Simulation summary

Q: What does r2SCAN+rVV10 give for Ba10N5Cl4F (R-3m)?
A: The nearest neighbours (Ba–N) is 2.77 Å, the nearest neighbours (Ba–F) is 2.91 Å and the nearest neighbours (Ba–Cl) is 3.30 Å.